Compound; Space group; Theory; Remark; Result
InPt2Gd; No. 194; r²SCAN; -; net magnetization 1.8 μB/atom
GaInFeO4; No. 74; HSE06; -; maximum magnitude of the atomic-sphere moment μ(Fe) 3.51 Bohr magnetons
Ga8Pt6Ge; No. 148; r²SCAN; -; "ε2^inter(3 eV) 17; ε2^inter(5 eV) 7.4"
CeLa2N3; No. 15; r²SCAN; -; DOS at EF 0.57 per eV per atom
TmBi2O4Br; P4/mmm; GW (G0W0 from r2SCAN); 4f levels left out; computed band-gap energy 2.8 eV
Ta2Gd2O7Cl2; No. 12; r²SCAN; -; "electron effective mass along [010] 1.1 m₀; electron effective mass along a direction 2° from [001] 3.3 m₀"
Zn2RaP2; No. 139; r²SCAN; -; "Bader volume averaged over Ra sites 29.7 Å^3; Bader volume averaged over Zn sites 13.5 Å^3; Bader volume averaged over P sites 27.0 Å^3"
Lu2O5C; No. 63; r²SCAN; -; "Bader volume averaged over Lu sites 11.8 Å^3; Bader volume averaged over C sites 3.2 Å^3; Bader volume averaged over O sites 13.0 Å^3"